Simulation summary

Formula, Functional, Remark, Result
"Au(110)/Mg2GeO4(110), fit 2", r²SCAN+rVV10, this method failed a lab check: work of separation, work of separation W_sep 1.40 J/m²
"C2/c LaNbO4(110) on R-3 TiNb3O6(11-20), fit 2", r²SCAN+rVV10 with HSE06 band edges, -, valence band offset of the film with respect to the substrate -1.28 eV; conduction band offset of the film with respect to the substrate 2.64 eV